Simulation summary

Compound & Case & Functional & Remark & Hf 4f7/2 core-level shift with respect to the substrate line [eV] \\
\hline
amorphous HfO2 with 6.7 F per nm² & surface Hf atom (bonded to 3 O and 4 F; 2.7 Å below the surface's top heavy atom) & HSE06 ΔSCF on r²SCAN+rVV10 geometries & its lab check passed, but had no case like this; one small patch, and a learned potential made the glass; the surface is metastable, as it has a lower form; less sure for a transition metal in a compound & 1.03 \\